Calculated properties

Ag3Sc3NpS8 [R-3m] | HSE06 hybrid DFT | theoretical direct band gap 2.06 eV
Rb3Y2ScS6 [C2/m] | HSE06 hybrid DFT | theoretical direct band gap 3.54 eV | theoretical energy gap including spin-orbit interaction 3.06 eV
Na2In2Te3Se [C2] | HSE06 hybrid DFT | theoretical direct band gap 2.14 eV | theoretical energy gap including spin-orbit interaction 1.97 eV | theoretical spin-orbit-corrected direct band-gap energy 1.97 eV
LiNdOSe [P4/nmm] | HSE06 hybrid DFT (remark: 4f levels left out) | theoretical direct band gap 3.57 eV